Simulation summary

- cuprite red copper oxide, Zn_Cu–Hᵢ, charge 0, C1 but nearly Cs symmetry, local vibrational mode: the 3rd highest of 3, in a phonon gap: HSE06 at r²SCAN's lattice (remark: its lab check passed, but had no case like this; the structure may be metastable in r2SCAN; may lie within the host's longitudinal optical band) harmonic frequency ω 421 cm-1